Computed values

Calculations on HfNbCN [R3m] with DFT-LDA yield a volume of 11 Å³ per atom.
With MACE-MPA-0 (machine-learned potential), we obtain for AuNiO<sub>2</sub> [P6<sub>3</sub>/mmc] a volume of 12 Å³ per atom.